Computed values

one-shot HSE06 on r2SCAN+rVV10 orbitals and geometries predicts that a free-standing (001) film of 4 cation layers cut from non-polar orthorhombic (Pbcn) Hf0.5Zr0.5O2 (indexed on a 5.0 × 5.7 × 5.2 Å cell, Hf and Zr in alternate planes, bare) (remark: not checked against measurements) has a surface energy γ (mean of both faces) of 1.6 J/m², an energy measured from that of the bulk P21/c monoclinic structure of 773.9 meV per cation and an E(parent bulk) − E(monoclinic P21/c bulk) of 82.6 meV per cation.
one-shot HSE06 on r2SCAN+rVV10 orbitals and geometries gives a freestanding (111)-oriented HfO2 thin film 3 cation layers thick, cut from the ferroelectric orthorhombic Pca2_1 phase (1 O²⁻ relocated to the positive face from the negative face for every 90 Å², 1 by 2 surface cell, polar direction parallel to c) (remark: not checked against measurements) a surface energy γ (mean of both faces) of 1.3 J/m², an energy measured from that of the bulk P21/c monoclinic structure of 683.8 meV per cation, an E(parent bulk) − E(monoclinic P21/c bulk) of 71.9 meV per cation, an energy change ΔE on adding charges to the faces of the bare film, per pair (negative if exothermic) of 0.223 eV and an ionisation energy change ΔIE from the bare film (bulk band-edge reference, two-face average) of -0.03 eV.
r2SCAN+rVV10 gives a freestanding (-111)-oriented monoclinic ZrO2 (P21/c) thin film with a thickness of 5 cation layers (2 O replaced by NH on each surface per 44 Å² cell) (remark: not checked against measurements) a surface energy γ (mean of both faces, relative to the crystal and free NH3 and H2O at 0 K) of 2.1 J/m², an E − E_ref (ref.: bulk monoclinic P21/c with isolated NH3 and H2O at 0 K) of 577.1 meV per cation and a reaction energy relative to the bare film per O replaced by NH, with NH3 consumed and H2O released (negative if favorable) of 0.998 eV.